First-principles data

beta-gallium sesquioxide, N–vacancy defect pair (NO–VGa), Ga site: 4-fold O coordination, mean distance 1.84 Å, O site: 3-fold Ga coordination, mean distance 1.87 Å, net moment 1 μB (q = +1) and 2 μB (q = 0), metastable geometry for q = +1; HSE06 (remark: it has rearranged away from the named sites; the same atoms are lower as another defect; one charge is never the lowest (negative U); one vibration describes it poorly; the host also self-traps holes; from an extrapolated curve; such barriers missed their lab check, and real ones can be far lower); Marcus hole-capture barrier, q = 0 0.01 eV
diamond cubic Si in Fd-3m, Al on Si's site next to interstitial Fe, net spin 4 μB at charge +1 and 3 μB at charge 0; HISS (remark: such barriers missed their lab check, and real ones can be far lower); Marcus hole-capture barrier, q = 0 0.07 eV
hexagonal La2O3 in P-3m1, N on O's site, net spin 1 μB at charge +6 and 0 μB at charge +5, in a metastable form at charge +5; HSE06 (remark: it has rearranged away from the named sites; one charge is never the lowest (negative U); an unsure charge correction; from an extrapolated curve; such barriers missed their lab check, and real ones can be far lower); Marcus activation energy for electron capture by the defect in charge state +6 1.38 eV
bixbyite diindium trioxide, Zn–vacancy defect pair (ZnIn–VIn), 6-fold O-coordinated In site (mean distance 2.18 Å) and 6-fold O-coordinated In site (mean distance 2.19 Å), total magnetic moment 4 μB for q = +2 and 3 μB for q = +1; r²SCAN (remark: the same atoms are lower as another defect; the spin is unsure; one charge would lose its carrier to a band; the host also self-traps holes; from an extrapolated curve; such barriers missed their lab check, and real ones can be far lower); Marcus hole-capture barrier, q = +1 0.18 eV
ferroelectric orthorhombic hafnium(IV) oxide, C atom occupying an O lattice site (CO), 4-fold Hf-coordinated O site, mean distance 2.18 Å, total magnetic moment 0 μB for q = +4 and 1 μB for q = +3, metastable configuration for q = +4; r²SCAN (remark: it has rearranged away from the named sites; such barriers missed their lab check, and real ones can be far lower); Marcus activation energy for electron capture by the defect in charge state +4 0.68 eV; Eb,p (classical, CC diagram, q = +3 before capture) 0.01 eV; Marcus hole-capture barrier, q = +3 0.01 eV
rutile titanium(IV) oxide, Pt atom occupying a Ti lattice site (PtTi), μ_tot(q = 0) = 0 μB, μ_tot(q = -1) = 1 μB; r²SCAN (remark: depends on the cell's size; the host also self-traps holes; from an extrapolated curve; such barriers missed their lab check, and real ones can be far lower); Marcus hole-capture barrier, q = -1 1.34 eV
4H-carborundum in #186, Ge–vacancy defect pair (GeSi–VSi), h-site Si next to h-site Si, N↑ − N↓ equivalent to 3 μB with defect charge -1 and 2 μB with defect charge -2, not the ground-state form but a metastable one at charge -2; r²SCAN (remark: the spin is unsure; the pair isn't bound at some charges; such barriers missed their lab check, and real ones can be far lower); Marcus activation energy for electron capture by the defect in charge state -1 0.05 eV; Marcus hole-capture barrier, q = -2 2.49 eV
rhombohedral LaAlO3 in R-3c, Ti on Al's site, net spin 0 μB at charge +1 and 1 μB at charge 0; DD-r2SCAN (remark: such barriers missed their lab check, and real ones can be far lower); Marcus activation energy for electron capture by the defect in charge state +1 0.14 eV